Calculated properties

amorphous InGaZnO4 of low density (5.24 g/cm³), Zn atom (bonded to 4 O at 1.94 to 2.06 Å) (the higher in coupling of 2 such), defect-free, quenched sample 4 by HSE06 on r2SCAN geometries (remark: such values missed their lab check; a learned potential made the glass) -> C_Q(⁶⁷Zn) 23.1 MHz
amorphous In-Zn-O with In:Zn = 1:1, Zn atom (bonded to 4 O; 2.52 Å from the defect) at interstitial H (charge -1; as a hydroxyl; nearest metals Zn at 2.5 Å, Zn at 2.5 Å, Zn at 2.6 Å, In at 2.6 Å and In at 2.6 Å) by r²SCAN (remark: such values missed their lab check; a learned potential made the glass; metals trap two of the electrons, and in HSE06 such forms are almost never as stable as charge +1) -> C_Q(⁶⁷Zn) 16.6 MHz, quadrupolar asymmetry parameter η$_Q$ 0.44
amorphous In-Ga-Zn oxide (In:Ga:Zn = 1:1:2), Zn atom (bonded to 4 O; 2.60 Å from the defect) at interstitial H (charge +1; as a hydroxyl; nearest metals Zn at 2.3 Å, Zn at 2.6 Å, Zn at 2.6 Å, In at 2.7 Å and In at 2.8 Å) by HSE06 on r2SCAN geometries (remark: such values missed their lab check; a learned potential made the glass) -> C_Q(⁶⁷Zn) -26.2 MHz
amorphous 1:1:4 indium-gallium-zinc oxide, Zn atom (bonded to 4 O; 3.37 Å from the defect) at an O vacancy (charge +2; the missing O was bonded to 1 Ga and 3 Zn; nearest metals Zn at 2.2 Å, Zn at 2.4 Å, Ga at 2.4 Å, Zn at 2.6 Å and Ga at 3.1 Å) by LAK on r2SCAN geometries (remark: such values missed their lab check; a learned potential made the glass) -> C_Q(⁶⁷Zn) 31.7 MHz
amorphous 1:4:1 indium-gallium-zinc oxide, Zn atom (bonded to 5 O; 2.92 Å from the defect) at an O vacancy holding one H (charge +1; as H on metal; the missing O was bonded to 3 Ga; nearest metals Ga at 1.8 Å, Ga at 2.0 Å, Ga at 2.2 Å, Ga at 3.1 Å and Zn at 3.1 Å) by LAK on r2SCAN geometries (remark: such values missed their lab check; a learned potential made the glass) -> C_Q(⁶⁷Zn) -15.7 MHz
amorphous 5:1:6 indium-gallium-zinc oxide, Zn atom (bonded to 4 O; 3.40 Å from the defect) at an O vacancy holding two H (charge +2; as one H on metal and a hydroxyl; the missing O was bonded to 3 In; nearest metals In at 2.0 Å, In at 2.3 Å, In at 2.6 Å, In at 2.9 Å and In at 3.3 Å) by r²SCAN (remark: such values missed their lab check; a learned potential made the glass) -> C_Q(⁶⁷Zn) 23.5 MHz, quadrupolar asymmetry parameter η$_Q$ 0.36
amorphous In-Ga-Zn oxide (In:Ga:Zn = 2:1:3), Zn atom (bonded to 4 O; 3.52 Å from the defect) at an O vacancy holding one H (charge +1; as H on metal; the missing O was bonded to 2 In and 1 Zn; nearest metals Zn at 1.8 Å, In at 2.0 Å, In at 2.3 Å, In at 3.3 Å and Zn at 3.5 Å) by LAK on r2SCAN geometries (remark: such values missed their lab check; a learned potential made the glass) -> C_Q(⁶⁷Zn) 24.1 MHz
amorphous In-Zn-O with In:Zn = 1:5, Zn atom (bonded to 5 O at 1.97 to 2.40 Å), defect-free, melt-quenched sample 2 by r²SCAN (remark: such values missed their lab check; a learned potential made the glass) -> C_Q(⁶⁷Zn) 9.4 MHz, quadrupolar asymmetry parameter η$_Q$ 0.69
amorphous 4:2:3 indium-gallium-zinc oxide, Zn atom (bonded to 4 O; 3.86 Å from the defect) at an O vacancy (charge +2; the missing O was bonded to 2 In and 2 Zn; nearest metals In at 2.2 Å, Zn at 2.3 Å, Zn at 2.4 Å, In at 2.5 Å and In at 3.4 Å) by LAK on r2SCAN geometries (remark: such values missed their lab check; a learned potential made the glass) -> C_Q(⁶⁷Zn) -19.8 MHz
amorphous 1:3:6 indium-gallium-zinc oxide, Zn atom (bonded to 4 O and 1 H; to 4 O without the defect; 1.75 Å from the defect) at an O vacancy holding one H (charge -1; as H on metal; the missing O was bonded to 1 Ga and 3 Zn; nearest metals Zn at 1.4 Å, Zn at 1.4 Å, Zn at 1.6 Å, Zn at 3.4 Å and Zn at 3.4 Å) by HSE06 on r2SCAN geometries (remark: such values missed their lab check; a learned potential made the glass; metals trap two of the electrons, and in HSE06 such forms are almost never as stable as charge +1) -> C_Q(⁶⁷Zn) 9.2 MHz
amorphous Ga-Zn-O with Ga:Zn = 1:2, Zn atom (with a share of the trapped electrons; neighbours O at 1.97, 2.02 and 2.18 Å; nearest metal Zn at 2.45 Å; 1.6 Å from the defect) at an O vacancy holding one H (charge -1; as H on metal; the missing O was bonded to 1 Ga and 3 Zn; nearest metals Zn at 1.5 Å, Zn at 1.6 Å, Zn at 1.8 Å, Zn at 2.0 Å and Zn at 3.3 Å) by HSE06 on r2SCAN geometries (remark: such values missed their lab check; a learned potential made the glass; metals trap two of the electrons, and in HSE06 such forms are almost never as stable as charge +1) -> C_Q(⁶⁷Zn) -22.2 MHz, quadrupolar asymmetry parameter η$_Q$ 0.72